Calculated properties

formula, symmetry, system, functional, result
In3Ga2P2Sb3, C2, "+1.6% biaxial strain in the (010) plane, other dimensions held", MACE-MPA-0 (machine-learned potential), lowest ω_opt(Γ) (< 0 if imaginary) 60.52 cm⁻¹
CuTlTe2, I-42d, -1.5% biaxial strain in the (001) plane, DFT-r2SCAN, "near-Fermi-level density of states (DOS, window half-width ≈ 0.2 eV) 0.071 states/eV per atom; strain energy 2.363 meV/atom; ⟨σ∥⟩ (tension positive) -0.821 GPa"
MgLaAg2Hg2, P-3m1, -, DFT-PBEsol, bulk modulus 70 GPa
TaV3Pt4, I4/mmm, -, DFT-HSE06, mean atomic volume 14.4 Å³/atom
In2GaAlSbAs2P, Cm, -, SevenNet-l3i5 (machine-learned potential), polycrystalline longitudinal elastic wave velocity vl 4.230 km s⁻¹; aggregate shear-wave velocity VS 2.289 km s⁻¹; θD from elastic constants 252.1 K
PdNi2AgSn2, Cmmm, -, BEEF-vdW, lowest ω_opt(Γ) (< 0 if imaginary) 24.33 cm⁻¹
half-Heusler ZrNiGe, F-43m, -1.5% biaxial strain in the (001) plane, PBEsol+DMFT, largest lasting magnetic moment of any d shell in the paramagnetic regime 0.021 μB; largest instantaneous d-shell moment m_inst 1.015 μB
Rb3AlGa2O6, C2/m, -, DFT-r2SCAN, mean atomic volume 12.8 Å³/atom
KC2S2, I4/mmm, -, optB88-vdW, calculated band gap Eg 1.54 eV
VMoIrAu, Pmmm, -, DFT-PBEsol, lowest ω_opt(Γ) (< 0 if imaginary) 63.41 cm⁻¹
Hf3GeO8, Pmmm, -, rev-vdW-DF2, calculated band gap Eg 1.49 eV
Si3GeO8, Pmmm, -, DFT-PBEsol, εs 12.0